Ti8Ru3Ag [P4/mmm] by r2SCAN meta-GGA → volume per atom 15.7 Å3/atom
NaAgTa2N4 [P1], at 8 GPa by r2SCAN meta-GGA → volume per atom 14.1 Å3/atom
double perovskite strontium aluminum tantalate, +2% uniaxial strain along [110], other dimensions held by TASK → photon energy at which the absorption coefficient reaches 10 μm⁻¹ 5.401 eV, optical reflectivity at a wavelength of 589 nm 10.40 %, index of refraction at 589 nm 1.952, optical extinction coefficient at a wavelength of 589 nm 0.000, index of refraction at 193 nm 1.819, optical extinction coefficient at a wavelength of 193 nm 1.375
Pd6Ni [C2/m] by DFT (PBEsol) → lowest Γ-point phonon frequency excluding acoustic modes (imaginary reported as negative) 94.86 cm⁻¹
K2MnCl4Br2 [I4/mmm], +2.4% uniaxial strain along [001], other dimensions held by r2SCAN meta-GGA (remark: doubtful) → hole eff. mass (directional harmonic avg.) 1.267 m₀
SrRu2GeAs [Cm] by r2SCAN meta-GGA → volumetric mass density 7.519 g/cm3, average nearest-neighbour interatomic distance 2.599 Å, lattice parameter a 10.67 Å, b-axis length 6.019 Å, c lattice constant 10.48 Å, conventional unit-cell parameter β 120.6 °
Rh3Co4Pt [Pmm2] by SevenNet-0 (machine-learned potential) → ΔHf 0.02 eV/atom
Mo2TiPtSe8 [P2/m], at 2 GPa by N12 → average DOS within approximately ±0.4 eV of the Fermi level 0.657 states/eV per atom
AgCu2GaS4 [Pmn21], -2% uniaxial strain along [001] by r2SCAN-L → average DOS within approximately ±0.4 eV of the Fermi level 0.704 states/eV per atom
CdSiN2 [I-42d], +1.2% biaxial strain in the (001) plane by r2SCAN meta-GGA → calculated band gap Eg 2.18 eV
cubic pyrochlore calcium pyrotantalate, -1% uniaxial strain along [110] by r2SCAN meta-GGA → hole eff. mass (directional harmonic avg.) 1.760 m₀, strain energy Es 1.239 meV/atom, tension-positive uniaxial stress -2.775 GPa
In4AlPAs4 [Cm], -1% biaxial strain in the (001) plane by r2SCAN meta-GGA → volume per atom 26.3 Å3/atom
NbAuAl [P63/mmc] by HSE06 hybrid DFT → average DOS within approximately ±0.2 eV of the Fermi level 0.421 states/eV per atom, G_Hill 81.04 GPa, E_VRH 210.2 GPa, stiffness matrix element C11 295.7 GPa, stiffness matrix element C12 139.2 GPa, stiffness matrix element C13 106.0 GPa
Sc5Ag4Zn [P4/mmm] by HSE06 hybrid DFT → average DOS within approximately ±0.2 eV of the Fermi level 0.591 states/eV per atom
L10 AuCu [P4/mmm], +1.6% uniaxial strain along [110] by HSEsol → average DOS within approximately ±0.2 eV of the Fermi level 0.247 states/eV per atom
Be4MgTe5 [I-4m2] by WC → hole eff. mass (directional harmonic avg.) 0.361 m₀
Mn3As [P6322] by rMS-RPBEl (remark: not the ground state) → volume per atom 14.6 Å3/atom
PtNi2Cu2Al5 [P4mm] by PET-OMat-S (machine-learned potential) → G_Hill 35.72 GPa, E_VRH 98.89 GPa, stiffness matrix element C11 149.4 GPa, stiffness matrix element C12 133.0 GPa, stiffness matrix element C13 140.7 GPa, stiffness matrix element C33 161.9 GPa
TaW4Cr4 [I4/mmm], at 6 GPa by HSE06 hybrid DFT → volume per atom 13.8 Å3/atom
NaBa2Sr2B3N6 [Fmmm], on the lattice of NaSr2Pb2B3N6 by HSE12 → calculated band gap Eg 3.59 eV
Ge7C [P-43m], +0.8% biaxial strain in the (111) plane by DFT (PBEsol) → average DOS within approximately ±0.2 eV of the Fermi level 0.093 states/eV per atom, strain energy Es 1.338 meV/atom, avg. in-plane stress (+ = tension) 1.452 GPa
Nb2VNi [Ama2], -1.6% uniaxial strain along [010] by HSE06 hybrid DFT → average DOS within approximately ±0.2 eV of the Fermi level 0.699 states/eV per atom, strain energy Es 2.274 meV/atom, tension-positive uniaxial stress -3.068 GPa
Na2MnTeO6 [R3], spins alternating (0001) planes by HSE06 hybrid DFT → calculated band gap Eg 3.95 eV
InAl2Sb3 [Imm2], +1.5% shear strain between [010] and [100] by DFT-LDA → calculated band gap Eg 0.94 eV
Ir4Zn3Sn [I4/mmm] by DFT-LDA → lowest Γ-point phonon frequency excluding acoustic modes (imaginary reported as negative) 93.20 cm⁻¹
YRhH6 [R-3m] by r2SCAN meta-GGA → ΔHf -0.46 eV/atom
Pb2Cd2SSe3 [Cm], at 1.5 GPa by sX-LDA → calculated direct band gap 1.112 eV
ZrS2 [Pmmn] by DFT (PBEsol) → volumetric mass density 4.785 g/cm3, average nearest-neighbour interatomic distance 2.582 Å, lattice parameter a 4.008 Å, b-axis length 4.008 Å, c lattice constant 6.712 Å, mean bond length between the Zr site and its 9 nearest neighbours 2.752 Å; vs lab value: ZrS2 (phase not stated): density = 3.87 g/cm³ (hexagonal)
Ni4Ag5 [I4/mmm], on the lattice of Ni4Cu5 by DFT (PBEsol) → average DOS within approximately ±0.2 eV of the Fermi level 0.855 states/eV per atom, G_Hill 129.9 GPa, E_VRH 357.8 GPa, stiffness matrix element C11 702.0 GPa, stiffness matrix element C12 298.7 GPa, stiffness matrix element C13 447.9 GPa
C2H8CdI2N4O2 [P21/c] by HSE06+D3 → volumetric mass density 3.052 g/cm3, average nearest-neighbour interatomic distance 1.307 Å, lattice parameter a 9.176 Å, b-axis length 7.615 Å, c lattice constant 15.16 Å, conventional unit-cell parameter β 92.31 °
manganese aluminum [Pm-3m] by r2SCAN meta-GGA (remark: doubtful) → volume per atom 13.9 Å3/atom
MgBe4SSe4 [R3m] by r2SCAN meta-GGA → effective mass of electrons 0.38 m₀